DFT results

Within PBEsol ΔSCF on r2SCAN+rVV10 geometries, an F atom (bonded to Si of the surface; F-surface Si 1.60 Å) of reacted ClF3 (split into Cl (on Si), 2 × F (on Si) and Cl2FSi (with Cl2Si from the slab, with no bond to the surface)) on Cl-terminated Si(111) (one Cl per top-layer Si atom) (0.87 nm⁻² coverage) (remark: other products may be lower) is found to have a F 1s core ionization energy (relative to the vacuum level of the surface with no adsorbate, calibrated using one experimental peak) of 690.79 eV.
Within r2SCAN ΔSCF on r2SCAN+rVV10 geometries, an F atom (bonded to Ti of the surface) of reacted CF (split into C (on Si and Ti) and F (on Ti)) on clean C54 TiSi2(001) surface (0.64 nm⁻² coverage) (remark: its lab check passed, but had no case like this; the thin slab distorts; the surface is metastable, as it has a lower form; other products may be lower) is found to have a F 1s BE (vs. E_F, one-point calibration to experiment) of 683.74 eV.